Within r2SCAN + T-matrix and Boltzmann transport, Hf on Si's site in 4H-SiC in P63mc (4H polytype, quasi-cubic (k) Si site, neutral, 1e20 defects/cm³) (remark: this method missed its lab check) is found to have an average inverse relaxation time for phonon-defect scattering at 2 THz (force-constant change ΔK only) of 0.26 ns⁻¹, an average inverse relaxation time for phonon-defect scattering at 3 THz (force-constant change ΔK only) of 1.5 ns⁻¹, an average inverse relaxation time for phonon-defect scattering at 4 THz (force-constant change ΔK only) of 5.8 ns⁻¹, an average inverse relaxation time for phonon-defect scattering at 6 THz (force-constant change ΔK only) of 76 ns⁻¹, an average inverse relaxation time for phonon-defect scattering at 8 THz (force-constant change ΔK only) of 130 ns⁻¹ and an average inverse relaxation time for phonon-defect scattering at 12 THz (force-constant change ΔK only) of 35 ns⁻¹.
Selenium on the oxygen site (Se_O) in beta-Ga2O3 in C2/m, no. 12 (threefold (two octahedral Ga neighbors) O site, neutral, 1e20 defects/cm³) was studied in PBEsol (partly with r2SCAN force constants) + T-matrix and Boltzmann transport (remark: the same calculation in r2SCAN missed its lab check), where its average inverse relaxation time for phonon-defect scattering at 1.5 THz (force-constant change ΔK only) equals 0.86 ns⁻¹, its average inverse relaxation time for phonon-defect scattering at 2 THz (force-constant change ΔK only) equals 4.7 ns⁻¹, its average inverse relaxation time for phonon-defect scattering at 3 THz (force-constant change ΔK only) equals 30 ns⁻¹, its average inverse relaxation time for phonon-defect scattering at 4 THz (force-constant change ΔK only) equals 77 ns⁻¹ and its average inverse relaxation time for phonon-defect scattering at 6 THz (force-constant change ΔK only) equals 68 ns⁻¹.
Within r2SCAN + T-matrix and Boltzmann transport, Ce on C's site in C in Fd-3m (neutral, 1e20 defects/cm³) (remark: this method missed its lab check) is found to have an average inverse relaxation time for phonon-defect scattering at 4 THz (force-constant change ΔK only) of 3.2 ns⁻¹, an average inverse relaxation time for phonon-defect scattering at 6 THz (force-constant change ΔK only) of 26 ns⁻¹, an average inverse relaxation time for phonon-defect scattering at 8 THz (force-constant change ΔK only) of 210 ns⁻¹, an average inverse relaxation time for phonon-defect scattering at 12 THz (force-constant change ΔK only) of 250 ns⁻¹, an average inverse relaxation time for phonon-defect scattering at 16 THz (force-constant change ΔK only) of 170 ns⁻¹ and an average inverse relaxation time for phonon-defect scattering at 24 THz (force-constant change ΔK only) of 140 ns⁻¹.
Hydrogen on the oxygen site (H_O) in wurtzite ZnO (charge +1, no free-carrier scattering, 1e20 defects/cm³) was studied in HSE06 (partly with r2SCAN force constants) + T-matrix and Boltzmann transport (remark: the same calculation in r2SCAN missed its lab check on dopants that give free carriers; the defect's scattering is probably a little low; rough, as an atom is too loosely held to be harmonic), where its average inverse relaxation time for phonon-defect scattering at 1.5 THz (force-constant change ΔK only) equals 14 ns⁻¹, its average inverse relaxation time for phonon-defect scattering at 2 THz (force-constant change ΔK only) equals 110 ns⁻¹, its average inverse relaxation time for phonon-defect scattering at 3 THz (force-constant change ΔK only) equals 34 ns⁻¹ and its average inverse relaxation time for phonon-defect scattering at 4 THz (force-constant change ΔK only) equals 54 ns⁻¹.